Within r2SCAN+rVV10, the etch step (*O)2Si(OH)2 + HF(g) → (*O)SiF(OH)2 + *OH (HF breaking the Si-O back bond) on hydroxylated (0001) surface of α-quartz SiO2 with 9.7 geminal silanol groups nm⁻² (simulation cell with a 1.44 nm² cross-section parallel to the surface) is found to have a new Si–F bond length in the product of 1.60 Å and a new O–H bond length in the product of 0.97 Å.